Computed values

- SnAl2Si3O11 (P1): optB88-vdW (remark: doubtful: it includes the strain energy of another functional's geometry) mixing energy relative to Al2Si4O11 and Al2Sn4O11 in the P-1 structure 61.14 meV atom⁻¹